Calculated properties

Si vacancy with added 2 H near the interface of nitrided SiO2 on 4H-SiC(11-20), d = 2.2 Å into 4H-SiC from interface 1; HISS (remark: one site in one model; the same calculation in HSE06 missed its lab check); transition level above valence band of 4H-SiC (-1/-2) 2.71 eV